Simulation summary

[HSE] sapphire (Al2O3), Ga_Al–Cu_i pair, charge +2, spin 1/2, about C1 symmetry, nucleus: O with 1 Cu at 1.91 Å and 4 Al at 1.91 to 2.09 Å, 1.91 Å from the atom with the most spin: net p spin on the atom (in its PAW sphere) = 0.073 electrons
[HSE] wurtzite GaN [P63mc], Fe on Ga's site next to interstitial Be, charge +2, spin 5/2, about Cs symmetry, nucleus: N with 1 Fe at 1.95 Å and 3 Ga at 1.95 to 1.96 Å, 1.95 Å from the atom with the most spin, mean of 2 alike: net p spin on the atom (in its PAW sphere) = 0.114 electrons
[HSE] monoclinic HfO2 [P21/c], S_O–Ti_Hf pair, charge +1, spin 1/2, on the O site with 3 Hf at a mean 2.08 Å, about C1 symmetry, nucleus: O with 4 Hf at 2.15 to 2.26 Å, 2.89 Å from the atom with the most spin (remark: this charge is never the stable one): net p spin on the atom (in its PAW sphere) = 0.028 electrons